harmonic transition-state theory on r2SCAN+rVV10//rev-vdW-DF2 predicts that surface decomposition of CH2C(C)N* to CH2CC* + N* on the Al termination of Al3Ta(110) (remark: the same calculation in rev-vdW-DF2 missed its lab check on barriers) has a log10 k<sub>fwd</sub> (s⁻¹) at 200 °C of -0.8, a log10 k<sub>fwd</sub> (s⁻¹) at 300 °C of 1.8, a log10 k<sub>fwd</sub> (s⁻¹) at 400 °C of 3.6 and a log10 k<sub>b</sub> (s⁻¹ per site, unit coverages) at 300 °C of 4.7. harmonic transition-state theory on optB88-vdW//rev-vdW-DF2 predicts that the reaction H2* → 2 H* on Mo(321) precovered with 7.2 C per nm² (1.11 nm² cell) (remark: the same calculation in rev-vdW-DF2 missed its lab check on clean surfaces' barriers; the surface itself rearranges) has a log10 k<sub>fwd</sub> (s⁻¹) at 200 °C of 12.6, a log10 k<sub>fwd</sub> (s⁻¹) at 300 °C of 12.6, a log10 k<sub>fwd</sub> (s⁻¹) at 400 °C of 12.6, a log10 k<sub>b</sub> (s⁻¹ per site, unit coverages) at 300 °C of 6.8 and a base-10 logarithm of the reaction probability per incident gas molecule at 300 °C, if not blocked by the layer of 0.0. harmonic transition-state theory on r2SCAN+rVV10//rev-vdW-DF2 predicts that the surface reaction SiOC(CF<sub>3</sub>)(CHC(CF<sub>3</sub>)(O))(ads) → hfac(ads) + Si(ads) on Ru(0001) (hfac: hexafluoroacetylacetonate) (remark: the same calculation in rev-vdW-DF2 missed its lab check on barriers) has a log10 k<sub>fwd</sub> (s⁻¹) at 200 °C of 6.7, a log10 k<sub>fwd</sub> (s⁻¹) at 300 °C of 7.8, a log10 k<sub>fwd</sub> (s⁻¹) at 400 °C of 8.5 and a log10 k<sub>b</sub> (s⁻¹ per site, unit coverages) at 300 °C of 7.2. harmonic transition-state theory on r2SCAN+rVV10//rev-vdW-DF2 predicts that the fragmentation of adsorbed Ni(CO)<sub>4</sub> into Ni(CO)<sub>3</sub> and CO adspecies on Si-terminated NiSi<sub>2</sub>(111) (remark: the same calculation in rev-vdW-DF2 missed its lab check on barriers) has a log10 k<sub>fwd</sub> (s⁻¹) at 200 °C of 7.6, a log10 k<sub>fwd</sub> (s⁻¹) at 300 °C of 8.3, a log10 k<sub>fwd</sub> (s⁻¹) at 400 °C of 8.8, a log10 k<sub>b</sub> (s⁻¹ per site, unit coverages) at 300 °C of 6.1 and a log10 of the reactive sticking coefficient at 300 °C of -4.4. harmonic transition-state theory on rev-vdW-DF2 gives the decomposition of adsorbed SiH<sub>2</sub> to adsorbed SiH and adsorbed H on silicon-terminated TiSi(210) (indexed with b < c < a) (remark: this method missed its lab check on barriers) a log10 k<sub>fwd</sub> (s⁻¹) at 200 °C of 7.6, a log10 k<sub>fwd</sub> (s⁻¹) at 300 °C of 8.7, a log10 k<sub>fwd</sub> (s⁻¹) at 400 °C of 9.4 and a log10 k<sub>b</sub> (s⁻¹ per site, unit coverages) at 300 °C of 10.4. harmonic transition-state theory on rev-vdW-DF2 predicts that the TaN(10-11) surface reaction Ta(NH)Br<sub>3</sub>* → Ta(NH)Br<sub>2</sub>* + Br* (ε phase, N-terminated slab) (remark: this method missed its lab check on barriers) has a log10 k<sub>fwd</sub> (s⁻¹) at 200 °C of 11.5, a log10 k<sub>fwd</sub> (s⁻¹) at 300 °C of 11.7, a log10 k<sub>fwd</sub> (s⁻¹) at 400 °C of 11.8 and a log10 k<sub>b</sub> (s⁻¹ per site, unit coverages) at 300 °C of 2.2. harmonic transition-state theory on rev-vdW-DF2 predicts that the conversion of adsorbed MoO<sub>2</sub>(NH) to adsorbed MoO(OH)N on Mo/N-terminated β-Mo<sub>2</sub>N(001) (remark: this method missed its lab check on barriers) has a log10 k<sub>fwd</sub> (s⁻¹) at 200 °C of -4.7, a log10 k<sub>fwd</sub> (s⁻¹) at 300 °C of -1.6, a log10 k<sub>fwd</sub> (s⁻¹) at 400 °C of 0.5 and a log10 of the reverse rate constant in s⁻¹ at 300 °C of 1.1. harmonic transition-state theory on optB88-vdW//rev-vdW-DF2 predicts that the reaction CuO(iPr-amd)* → Cu(iPr-amd)* + O* on Cu(111) (iPr-amd: N,N'-diisopropylacetamidinate) (remark: the same calculation in rev-vdW-DF2 missed its lab check on barriers; the saddle has no imaginary mode on a rigid slab) has a log10 k<sub>fwd</sub> (s⁻¹) at 200 °C of 4.8, a log10 k<sub>fwd</sub> (s⁻¹) at 300 °C of 6.2, a log10 k<sub>fwd</sub> (s⁻¹) at 400 °C of 7.1 and a log10 k<sub>b</sub> (s⁻¹ per site, unit coverages) at 300 °C of 10.0.